| crystal | case | theory | remark | result |
|---|---|---|---|---|
| gaseous As(O)H | name: hydridooxoarsenic | ωB97M-V//ωB97X-D3(BJ) | - | change in the cation's energy on relaxing from the neutral's geometry (the cation is rearranged) -2.08 eV; change in the anion's energy on relaxing from the neutral's geometry -0.12 eV |
| gaseous CoCl2(SMe2) | name: dichloro(dimethyl sulfide)cobalt | ωB97M-V//ωB97X-D3(BJ) | a ground state's spin is unsure | change in the cation's energy on relaxing from the neutral's geometry -0.25 eV |
| gaseous HfCp2(OH) | name: bis(cyclopentadienyl)(hydroxo)hafnium | ωB97M-V//ωB97X-D3(BJ) | - | change in the cation's energy on relaxing from the neutral's geometry -0.08 eV |
| gaseous SbO | name: antimony monoxide | ωB97M-V//ωB97X-D3(BJ) | - | change in the cation's energy on relaxing from the neutral's geometry -0.06 eV; change in the anion's energy on relaxing from the neutral's geometry -0.08 eV |
| gaseous AlH2(OSiH3) | name: dihydrido(siloxo)aluminium | ωB97M-V//ωB97X-D3(BJ) | - | change in the cation's energy on relaxing from the neutral's geometry -0.25 eV |
| gaseous OiPr | name: isopropoxyl radical | ωB97M-V//ωB97X-D3(BJ) | - | change in the cation's energy on relaxing from the neutral's geometry (the cation is rearranged) -4.51 eV; change in the anion's energy on relaxing from the neutral's geometry -0.18 eV |
| gaseous GaCl3(thf) | name: trichloro(tetrahydrofuran)gallium | ωB97M-V//ωB97X-D3(BJ) | - | change in the cation's energy on relaxing from the neutral's geometry -0.93 eV |
| gaseous WF5(OtBu) | name: (tert-butoxo)pentafluorotungsten | ωB97M-V//ωB97X-D3(BJ) | the ion is at best metastable | change in the cation's energy on relaxing from the neutral's geometry -1.28 eV |